First-principles data

Task: estimate the r2SCAN+rVV10 result for Cl3Hf2K6ScTe6 [No. 162] (wavelength: 555, thickness: 200).
Answer: absolute reflectance anisotropy between polarizations at 555 nm 3 points